r²SCAN run on Y3Pt2PdIn2Sn [Amm2] finished: lattice constant a = 3.806 Å, lattice constant b = 13.26 Å, lattice constant c = 7.710 Å, density = 9.486 g/cm³, mean distance to the nearest neighbour = 2.861 Å, shortest distance between two atoms = 2.733 Å
r²SCAN run on VTa4HfC4 [P2/m, No. 10], S on the C site (next to 2 Hf, 3 Ta and 1 V), site fraction 1/16 finished: lattice constant a = 5.436 Å, lattice constant b = 3.152 Å, lattice constant c = 7.700 Å, mean distance from the doped site to its 6 nearest neighbours = 2.375 Å, change in volume per atom = 1.816 %
r²SCAN run on La3NiAlS7 [P63] (remark: not the ground state) finished: lattice constant a = 10.10 Å, lattice constant c = 6.188 Å
r²SCAN run on InPdCa [P31m, No. 157] finished: lattice constant a = 7.512 Å, lattice constant c = 4.150 Å
r²SCAN run on SnInAuZr [Pmmm, No. 47] finished: lattice constant a = 4.165 Å, lattice constant b = 4.368 Å, lattice constant c = 4.584 Å
r²SCAN run on Al12W [Im-3, No. 204], vanadium on the W site, site fraction 1/4 finished: lattice constant a = 7.533 Å, mean distance from the doped site to its 12 nearest neighbours = 2.676 Å, change in volume per atom = -0.234 %
PBEsol run on Ga2AsSb [Cm, No. 8] finished: lattice constant a = 13.80 Å, lattice constant b = 4.166 Å, lattice constant c = 14.44 Å
r²SCAN run on Sr5Cu3 [Fmmm], Ag substituting for Cu (site 3 of 3), 1 in 12 finished: lattice constant a = 11.53 Å, lattice constant b = 11.56 Å, lattice constant c = 15.98 Å, mean distance from the doped site to its nearest neighbour = 2.622 Å, change in volume per atom = 0.825 %
r²SCAN run on In6Pd [P4/mmm, No. 123] finished: lattice constant a = 4.532 Å, lattice constant c = 8.367 Å
PBEsol run on VZr2N3 [Immm, No. 71] finished: lattice constant a = 3.128 Å, lattice constant b = 4.465 Å, lattice constant c = 9.337 Å, density = 7.014 g/cm³, mean distance to the nearest neighbour = 2.175 Å, shortest distance between two atoms = 2.159 Å
r²SCAN run on Ni5Ge [Cmmm, No. 65] finished: lattice constant a = 3.556 Å, lattice constant b = 10.44 Å, lattice constant c = 3.517 Å, density = 9.315 g/cm³, mean distance to the nearest neighbour = 2.467 Å, shortest distance between two atoms = 2.461 Å
rev-vdW-DF2 run on MoTiS2Te2 [P-6m2, No. 187], Al on the Mo site, site fraction 1/4 finished: lattice constant a = 3.416 Å, lattice constant c = 12.92 Å, mean distance from the doped site to its 6 nearest neighbours = 2.825 Å, change in volume per atom = 0.597 %
r2SCAN+D3(BJ) run on PdTeI2 [P21/m] (remark: doubtful: this method may have relaxed the cell to another structure than the given one) finished: lattice constant a = 7.005 Å, lattice constant b = 4.027 Å, lattice constant c = 9.344 Å, density = 6.580 g/cm³, mean distance to the nearest neighbour = 2.787 Å, β of the conventional cell = 110.9 °
r²SCAN run on W3V2N5 [P-6m2, No. 187], Sn on the vanadium site, site fraction 1/8 finished: lattice constant a = 2.831 Å, lattice constant c = 14.09 Å, mean distance from the doped site to its 6 nearest neighbours = 2.239 Å, change in volume per atom = 2.436 %
r²SCAN run on Ag2CaGe2 [I4/mmm, No. 139] finished: lattice constant a = 4.316 Å, lattice constant c = 10.93 Å, density = 6.542 g/cm³, mean distance to the nearest neighbour = 2.673 Å, shortest distance between two atoms = 2.395 Å [lab value: a = 4.33, c = 10.93 Å (ThCr2Si2 type)]
r²SCAN run on InAg2 [Pnma, No. 62] finished: lattice constant a = 6.007 Å, lattice constant b = 4.244 Å, lattice constant c = 8.878 Å
r²SCAN run on Ru3Ta2 [I4/mmm, No. 139] finished: lattice constant a = 3.169 Å, lattice constant c = 15.61 Å, density = 14.09 g/cm³, mean distance to the nearest neighbour = 2.628 Å, mean distance from Ta to its 8 nearest neighbours = 2.686 Å
r²SCAN run on Bi5InLa2 [Cmmm, No. 65], Pb on the In site, site fraction 1/4 finished: lattice constant a = 9.731 Å, lattice constant b = 9.929 Å, lattice constant c = 5.128 Å, mean distance from the doped site to its 12 nearest neighbours = 3.552 Å, change in volume per atom = 0.441 %
r²SCAN run on B3 MgSe, Cl on the Se site, site fraction 1/27 finished: lattice constant a = 5.946 Å, mean distance from the doped site to its 4 nearest neighbours = 2.689 Å, change in volume per atom = -0.074 %
r²SCAN run on LaRh2Zn5 [Immm] finished: lattice constant a = 4.013 Å, lattice constant b = 7.475 Å, lattice constant c = 9.278 Å, density = 8.014 g/cm³, mean distance to the nearest neighbour = 2.550 Å, shortest distance between two atoms = 2.456 Å
PBEsol run on Rh2CeSi2 [I4/mmm, No. 139], Co on the Rh site, site fraction 1/10 finished: lattice constant a = 4.026 Å, lattice constant c = 9.993 Å, mean distance from the doped site to its 4 nearest neighbours = 2.319 Å, change in volume per atom = -0.987 %
r²SCAN run on Pd4LaSe2 [P42/mnm, No. 136], S on the Se site, site fraction 1/8 finished: lattice constant a = 7.814 Å, lattice constant c = 4.160 Å, mean distance from the doped site to its 6 nearest neighbours = 2.563 Å, change in volume per atom = -0.812 %
PBEsol run on Au5Sb3 [Pmm2, No. 25], P on the Sb site (site 1 of 3), site fraction 1/12 finished: lattice constant a = 7.257 Å, lattice constant b = 7.906 Å, lattice constant c = 2.934 Å, mean distance from the doped site to its 6 nearest neighbours = 2.636 Å, change in volume per atom = -1.073 %
r²SCAN run on NiVSi [P3m1, No. 156], In on the Si site (next to 4 Ni), site fraction 1/12 finished: lattice constant a = 3.832 Å, lattice constant c = 9.775 Å, mean distance from the doped site to its 4 nearest neighbours = 2.485 Å, change in volume per atom = 2.098 %